Relaxed structures from a DFT study of interstitial O near the interface of ZrO2/SiO2 on Si(001)

They can include metastable forms and reference structures, such as a clean host or a free molecule. Learned potentials proposed many of the starting structures, and made any amorphous part.

A periodic cell (H8O261Si244Zr66), relaxed in HSE06:
579
Lattice="10.8885 10.8885 0 -10.8885 10.8885 0 1.0815 -0.3679 38.1182" pbc="T T T"
O -2.558 8.085 0.238
O -8.011 13.602 0.161
O 2.875 13.594 0.19
Si -1.426 9.249 0.293
Si -6.847 14.74 0.287
Si 4.059 14.71 0.308
O -2.499 19.042 0.27
Si -1.346 20.186 0.332
Si 1.608 1.727 0.422
Si 2.01 7.049 0.365
Si 4.134 9.366 0.449
Si 2.06 17.919 0.401
Si -3.685 6.954 0.525
Si -6.754 9.388 0.465
Si 1.633 12.576 0.46
Si -1.693 3.565 0.638
Si -3.361 12.69 0.607
Si 7.536 12.666 0.597
Si -3.587 17.876 0.573
Si -1.671 14.449 0.672
Si 0.26 8.141 1.565
Si -8.041 10.945 1.643
Si 0.299 19.018 1.588
Si 3.033 5.458 1.717
Si -2.399 10.895 1.74
Si 2.864 10.914 1.663
Si 5.699 13.645 1.685
Si -5.2 13.68 1.677
Si 3.064 16.324 1.749
Si -2.566 5.371 1.826
Si -5.236 8.183 1.787
Si 5.672 8.181 1.771
Si 8.517 10.909 1.765
Si 0.123 2.757 1.873
Si 0.138 13.62 1.894
Si -2.516 16.267 1.869
Si -1.086 6.784 3.016
Si -9.321 9.528 3.033
Si 1.545 9.516 3.028
Si 4.302 12.248 3.013
Si -6.597 12.271 2.999
Si 1.579 4.155 3.084
Si 4.36 6.788 3.135
Si -3.838 9.563 3.081
Si 7.063 9.564 3.08
Si 1.591 15.027 3.1
Si -1.047 17.679 3.051
Si -1.075 1.299 3.231
Si -3.945 4.091 3.186
Si -6.524 6.786 3.162
Si -1.088 12.16 3.221
Si -3.942 14.993 3.188
Si -7.949 8.181 4.422
Si -2.463 8.155 4.398
Si 2.934 8.175 4.408
Si -5.243 10.914 4.409
Si 5.658 10.902 4.42
Si -7.942 13.626 4.4
Si 2.956 13.611 4.41
Si -2.454 19.045 4.404
Si -2.518 2.704 4.473
Si 0.23 5.481 4.461
Si -10.606 10.828 4.524
Si 0.274 10.819 4.525
Si -2.521 13.585 4.462
Si 0.253 16.36 4.482
Si -5.222 5.452 4.567
Si -5.231 16.35 4.559
Si -1.136 4.088 5.803
Si 4.269 4.075 5.829
Si -3.81 6.825 5.832
Si 1.587 6.834 5.804
Si -6.58 9.539 5.792
Si -1.134 9.484 5.826
Si 4.304 9.53 5.787
Si -3.889 12.244 5.808
Si 1.624 12.247 5.814
Si 7.005 12.243 5.814
Si -9.261 12.255 5.814
Si -1.136 14.968 5.8
Si 4.274 14.957 5.836
Si -3.814 17.716 5.828
Si 1.597 17.725 5.818
Si -1.128 20.381 5.827
Si -2.509 10.876 7.141
Si 8.384 10.878 7.147
Si 0.232 2.721 7.16
Si -2.477 5.442 7.196
Si 2.926 5.463 7.164
Si 0.226 8.146 7.194
Si -5.206 8.183 7.166
Si 5.679 8.181 7.165
Si -7.918 10.9 7.189
Si 2.969 10.894 7.188
Si -5.235 13.61 7.167
Si 0.231 13.604 7.16
Si 5.658 13.607 7.173
Si -2.48 16.327 7.189
Si 2.935 16.35 7.171
Si 0.227 19.038 7.196
Si -1.154 1.356 8.506
Si -3.871 4.075 8.529
Si 1.577 4.107 8.52
Si -6.573 6.803 8.523
Si 4.31 6.802 8.519
Si -9.3 9.523 8.528
Si -3.844 9.539 8.532
Si 1.587 9.52 8.527
Si 7.043 9.539 8.53
Si -1.157 12.241 8.504
Si -3.874 14.963 8.525
Si 1.577 14.994 8.518
Si -1.127 6.799 8.569
Si -6.558 12.261 8.553
Si 4.329 12.257 8.553
Si -1.13 17.687 8.563
Si 2.967 2.776 9.869
Si -5.223 5.438 9.894
Si 0.225 5.432 9.918
Si 5.662 5.437 9.891
Si -7.92 8.174 9.889
Si -2.506 8.169 9.91
Si 2.967 8.172 9.889
Si 8.38 8.168 9.908
Si -5.18 10.904 9.899
Si 0.183 10.859 9.858
Si 5.709 10.903 9.9
Si 11.073 10.861 9.859
Si -2.526 13.588 9.883
Si 8.364 13.589 9.887
Si 2.967 13.663 9.867
Si 0.224 16.321 9.914
Si 1.574 1.373 11.106
Si 1.573 12.26 11.103
Si -1.189 4.078 11.23
Si 1.599 6.812 11.249
Si 7 6.809 11.249
Si -6.519 9.528 11.23
Si 4.369 9.526 11.229
Si -1.191 14.966 11.225
Si 1.598 17.702 11.246
Si 4.328 4.098 11.302
Si -3.886 6.809 11.252
Si -1.169 9.531 11.296
Si 9.719 9.531 11.293
Si -3.849 12.24 11.318
Si 7.039 12.24 11.318
Si 4.329 14.987 11.301
Si -7.908 10.967 12.434
Si 2.98 10.967 12.432
Si 0.185 2.646 12.467
Si 0.183 13.535 12.463
Si -2.539 5.456 12.608
Si 2.977 5.509 12.64
Si 0.231 8.164 12.609
Si -2.54 16.345 12.604
Si 2.976 16.398 12.637
Si 0.231 19.053 12.607
Si -5.195 8.172 12.665
Si 5.693 8.171 12.665
Si -2.547 10.842 12.729
Si 8.342 10.841 12.728
Si -5.201 13.611 12.69
Si 5.688 13.612 12.69
Si 1.54 4.037 13.742
Si 1.539 14.926 13.737
Si -9.211 9.598 13.771
Si 1.678 9.598 13.771
Si -1.149 6.811 13.964
Si -6.602 12.199 13.963
Si -1.096 12.207 13.959
Si 4.286 12.199 13.961
Si 9.792 12.205 13.96
Si -1.15 17.7 13.961
Si -6.627 6.917 14.082
Si 4.263 6.915 14.084
Si -3.868 15.007 14.056
Si 7.021 15.005 14.059
Si -3.875 9.472 14.183
Si 7.014 9.472 14.181
Si 2.627 2.514 15.105
Si 0.051 5.172 15.1
Si 2.626 13.403 15.101
Si 0.051 16.062 15.096
Si 0.569 0.177 15.189
Si -2.159 2.96 15.226
Si 3.287 8.773 15.249
Si 0.569 11.066 15.187
Si -2.159 13.851 15.223
Si -7.603 8.773 15.25
Si -5.782 10.396 15.261
Si 5.107 10.397 15.259
Si -5.027 5.762 15.351
Si 5.862 5.761 15.354
Si -2.639 7.84 15.502
Si 8.249 7.84 15.501
O 1.57 1.385 15.629
O 1.57 12.275 15.629
O -1.043 4.076 15.698
O -1.042 14.967 15.696
O -3.818 6.759 15.8
O 7.072 6.758 15.801
H 0.832 5.794 16.191
H 0.833 16.684 16.186
O 3.037 14.214 16.446
O 3.038 3.321 16.452
O 0.324 10.244 16.587
O -2.717 13.093 16.557
O 8.174 13.087 16.561
O 0.325 21.133 16.59
O 2.504 8.658 16.717
H -5.501 10.822 16.662
H 5.388 10.823 16.66
O 2.503 19.546 16.719
O 5.135 5.395 16.764
O 5.131 16.288 16.762
O -1.974 8.1 16.99
O -1.973 18.989 16.988
Si 1.296 9.366 17.562
Si 1.296 20.255 17.566
Si 2.576 3.392 18
O -0.85 5.935 18.043
Si 2.577 14.281 17.994
O -4.418 14.431 17.963
O 6.471 14.435 17.952
O -0.848 16.825 18.04
O 1.063 4.005 18.129
Si -3.024 13.616 18.057
Si 7.862 13.616 18.058
O 1.064 14.895 18.127
Si 5.313 4.646 18.175
Si -1.095 7.524 18.238
Si 5.312 15.536 18.17
Si -1.096 18.413 18.238
O 0.346 8.257 18.252
O 0.344 19.148 18.256
O -1.669 3.5 18.533
O -1.667 14.389 18.531
O -8.251 12.804 18.626
O 2.64 12.803 18.616
O 3.821 4.211 18.668
Si -0.393 4.516 18.693
O -8.917 10.27 18.724
O 1.97 10.271 18.721
O 3.822 15.099 18.665
Si -0.391 15.405 18.692
O -3.399 12.402 19.027
O 7.476 12.41 19.035
O -4.962 5.569 19.351
O 5.927 5.571 19.354
Si -8.843 11.651 19.57
Si 2.047 11.653 19.562
O -1.86 7.776 19.673
O -1.866 18.66 19.671
O 0.542 12.136 19.949
O 0.538 1.24 19.955
O -4.253 10.114 20.043
O 6.626 10.117 20.049
O -0.189 4.748 20.27
Si -3.365 11.458 20.324
Si 7.514 11.461 20.329
O -0.187 15.638 20.268
O -1.781 11.143 20.545
O 9.098 11.144 20.541
Si -4.536 5.206 20.872
O -7.971 11.485 20.915
O 2.922 11.485 20.905
Si -4.533 16.097 20.875
Si -0.516 1.027 21.135
Si -0.507 11.92 21.134
O -3.09 4.563 21.157
O -3.087 15.451 21.158
Si -1.703 8.01 21.276
Si -1.704 18.898 21.272
Zr -4.932 8.826 21.359
Zr 5.956 8.827 21.369
O -5.627 15.065 21.514
O 5.26 15.06 21.509
O -4.558 6.674 21.573
O 6.336 6.676 21.578
O -0.539 8.968 21.677
O -3.841 12.127 21.707
O 7.043 12.127 21.715
O -0.532 19.851 21.661
O 3.234 5.778 21.764
O 3.236 16.663 21.757
Zr -1.19 4.476 21.884
Zr -1.187 15.368 21.885
O -0.874 2.417 21.953
O -6.771 8.249 21.97
O 4.116 8.249 21.965
O -0.868 13.308 21.953
O -1.585 6.603 22.125
O -3.058 8.584 22.069
O 7.836 8.586 22.074
O -1.585 17.492 22.126
O 2.834 3.17 22.239
O 2.831 14.055 22.23
Si 3.875 4.386 22.281
O 1.528 7.699 22.258
Si 3.872 15.269 22.274
O 1.528 18.581 22.252
O 0.143 0.29 22.422
O 0.166 11.188 22.417
Si 2.998 7.202 22.474
Si 2.997 18.085 22.47
O -5.523 10.294 22.651
O 5.368 10.291 22.666
Zr -7.771 11.935 22.833
Zr 3.115 11.937 22.822
O 0.371 4.816 23.23
Zr 0.674 9.243 23.215
O 0.373 15.698 23.235
Zr 0.67 20.123 23.211
Zr -3.333 6.647 23.395
O -8.325 9.972 23.365
O 2.572 9.977 23.37
Zr -3.328 17.542 23.402
Zr -4.328 11.767 23.603
Zr 6.559 11.766 23.614
O -6.027 12.843 23.665
O 4.851 12.832 23.671
O 1.579 1.833 23.814
O 1.59 12.723 23.826
O 3.837 4.608 23.934
O -4.442 5.034 23.934
O 3.837 15.49 23.928
O -4.44 15.93 23.936
Zr -0.478 1.554 24.047
O -2.056 4.894 24.015
Zr -0.471 12.451 24.047
O -2.054 15.781 24.017
O 3.327 7.224 24.141
O -5.026 7.631 24.134
O 5.864 7.634 24.142
O -2.494 12.906 24.089
O 8.392 12.904 24.093
O 3.326 18.104 24.135
Zr 1.829 3.845 24.246
Zr -6.471 9.217 24.22
Zr 4.416 9.223 24.238
Zr 1.833 14.734 24.255
Zr -0.489 6.046 24.821
O 0.551 7.853 24.781
O -0.268 10.641 24.839
O 10.612 10.635 24.846
Zr -0.487 16.926 24.832
O 0.553 18.732 24.775
O -2.191 7.464 24.86
O -2.186 18.345 24.875
O -4.679 10.178 24.975
O 6.213 10.177 24.99
Zr 5.013 5.951 25.098
Zr -3.397 14.528 25.134
Zr 7.49 14.528 25.139
Zr 5.01 16.835 25.093
O -7.197 11.222 25.176
O 3.693 11.211 25.205
O 0.088 3.086 25.348
O 0.094 13.976 25.356
O 1.351 5.497 25.553
O -4.332 12.591 25.616
O 6.552 12.594 25.621
O 1.359 16.383 25.556
Zr -6.375 13.101 25.813
Zr 4.512 13.094 25.82
O 2.69 3.032 25.982
O 2.693 13.926 26
O -5.318 14.918 26.047
O 5.57 14.919 26.05
Zr 2.117 7.326 26.137
O -7.202 8.778 26.124
O 3.687 8.774 26.144
Zr 2.123 18.213 26.131
O -4.214 6.292 26.441
O 6.681 6.286 26.452
O 3.73 6.037 26.632
O -2.309 9.788 26.615
O 8.584 9.771 26.638
O 3.738 16.928 26.633
O -1.139 6.019 26.696
O -1.123 16.901 26.71
Zr -2.615 7.606 26.868
Zr 8.288 7.589 26.888
Zr -0.388 10.435 26.908
Zr 10.501 10.438 26.914
Zr -4.1 10.68 26.853
Zr 6.788 10.655 26.873
O 1.449 0.796 26.989
O -2.92 3.77 27.04
O 1.265 9.143 27.009
Zr -7.88 10.479 27.019
Zr 3.006 10.474 27.044
O 1.454 11.686 27.001
O -2.919 14.65 27.033
O 1.261 20.028 27.001
Zr 0.913 2.739 27.248
O -0.974 12.366 27.16
O 9.91 12.365 27.166
Zr 0.92 13.629 27.264
O -6.199 11.795 27.45
O 4.693 11.799 27.467
O 6.472 8.835 27.696
O -4.419 8.86 27.684
Zr -4.405 15.812 28.015
Zr 6.474 15.82 28.006
O -0.936 7.966 28.114
O -0.925 18.83 28.144
O 1.875 6.884 28.189
O 1.882 17.769 28.181
O -0.519 3.941 28.325
O -3.654 12.047 28.3
O 7.246 12.039 28.294
O -0.522 14.828 28.336
O 2.234 3.762 28.434
Zr -2.022 13.391 28.53
Zr 8.868 13.394 28.542
O 2.223 14.665 28.461
Zr 3.341 5.475 28.627
O -5.997 14.573 28.587
O 4.885 14.576 28.583
Zr 3.341 16.365 28.639
O -2.895 6.213 28.663
O -2.874 17.074 28.678
Zr -0.966 5.891 28.862
Zr -0.937 16.779 28.891
O -5.703 6.413 28.979
O 5.188 6.399 28.984
O -8.092 9.689 28.993
O 2.76 9.699 29.034
O 10.6 10.336 29.016
O -0.292 10.358 28.999
Zr 0.797 8.53 29.125
Zr 0.826 19.415 29.119
Zr -5.319 12.778 29.346
Zr 5.581 12.784 29.327
O 0.852 1.881 29.506
Zr -5.134 8.353 29.524
O 0.87 12.78 29.533
O 7.256 14.344 29.547
Zr 5.79 8.324 29.552
O -3.608 14.367 29.555
O -5.508 10.525 29.807
O 5.402 10.49 29.785
O -7.201 12.411 30.015
O 3.712 12.406 30.037
O 0.103 6.968 30.247
Zr 2.296 2.967 30.343
O 0.174 17.856 30.26
O 9.205 12.743 30.431
O -1.675 12.76 30.424
Zr 2.324 13.859 30.369
O 2.803 5.108 30.499
O 7.439 8.266 30.504
O 2.881 15.992 30.527
O -3.546 8.276 30.561
Zr -7.315 10.377 30.666
Zr 3.621 10.366 30.669
Zr -0.032 11.381 30.742
Zr 10.864 11.383 30.741
O -1.435 4.638 30.906
O 0.833 9.382 31.035
O -1.34 15.525 30.977
O 0.96 20.275 31.025
O -6.467 8.511 31.054
O 4.445 8.492 31.071
O -5.097 13.447 31.402
O 5.826 13.365 31.413
Zr -2.991 14.141 31.55
Zr 7.866 14.12 31.564
O 1.92 0.877 31.765
O 0.952 3.696 31.781
O 1.914 11.759 31.784
O 1.071 14.595 31.864
Si -0.408 4.502 32.125
Si -3.238 8.439 32.136
Si 7.794 8.467 32.062
O 3.404 3.385 32.238
O 3.513 14.271 32.24
Si -0.292 15.405 32.19
O -3.838 4.928 32.276
Zr 0.193 7.924 32.326
O -3.756 15.833 32.329
O -1.622 18.847 32.343
Zr 0.357 18.808 32.342
O 2.259 7.265 32.418
O -1.796 7.854 32.403
O -1.06 10.967 32.432
O 2.453 18.114 32.441
O 7.489 9.994 32.463
O 9.897 11.02 32.469
Zr 2.343 5.205 32.572
O 4.453 5.951 32.6
O -3.486 9.971 32.566
Si -6.13 13.523 32.666
Si 4.816 13.46 32.69
Zr 2.553 16.084 32.654
O 0.228 5.832 32.764
O 3.167 9.823 32.828
O -3.086 12.622 32.791
O 7.806 12.611 32.831
O 0.369 16.745 32.792
O -4.43 7.593 32.941
O 6.689 7.583 32.911
O -7.71 9.853 32.872
O -6.662 12.02 33.022
O 4.233 11.978 33.036
Zr 3.965 7.929 33.142
Zr -6.777 7.994 33.138
Si -2.507 11.159 33.115
Si 8.423 11.159 33.112
O 4.72 16.822 33.129
Si 2.72 11.344 33.151
Si -8.169 11.383 33.15
O -1.15 3.597 33.277
Si -4.531 5.936 33.289
Si 6.738 6.021 33.412
O -1.04 14.519 33.353
O 5.115 5.993 33.886
O 5.429 14.147 34.038
O -5.499 14.189 34.008
O 0.223 8.727 34.138
O 0.415 19.655 34.149
O 1.914 0.81 34.48
O 2.422 5.269 34.538
O 1.951 11.604 34.511
O 2.457 16.136 34.616
O -3.736 5.845 34.709
O 8.286 10.947 34.731
O -2.598 11.033 34.742
O -3.299 16.743 34.738
Si -0.912 3.445 34.927
O 3.273 7.699 34.988
Si -0.797 14.326 34.988
O 3.555 18.505 35.01
O 0.621 2.907 35.275
O 0.688 13.692 35.328
O 3.482 2.544 35.527
O -1.295 4.906 35.49
O -1.693 7.468 35.459
O 3.521 13.348 35.545
O 8.814 13.375 35.468
O -2.059 13.469 35.494
Si -5.783 13.703 35.546
O -1.416 18.387 35.543
Si 1.954 1.964 35.628
Si 2.374 6.484 35.605
Si -0.195 8.13 35.568
Si 5.137 13.631 35.572
O -0.974 15.801 35.619
Si 0.04 19.118 35.615
Si -2.444 6.053 35.683
O 6.233 12.42 35.717
O -4.656 12.516 35.707
Si 2.004 12.749 35.666
Si 2.569 17.367 35.654
Si 7.844 12.107 35.764
Si -3.045 12.2 35.765
Si -2.102 16.958 35.792
O 0.851 6.946 35.904
O 1.125 17.998 36.006
O -0.104 9.2 36.814
O 5.459 14.635 36.819
O -5.466 14.704 36.802
O 0.033 20.182 36.869
O 1.878 1.266 37.091
O 2.838 5.93 37.062
O 1.929 12.051 37.125
O 2.988 16.76 37.102
O -3.05 5.986 37.188
O -2.843 16.867 37.226
O -2.714 11.718 37.261
O 8.186 11.652 37.266
H -0.136 3.627 37.427
H -5.017 9.589 37.376
H 5.857 9.585 37.362
H -0.092 14.495 37.466
O -6.756 7.89 38.108
O 4.133 7.871 38.08
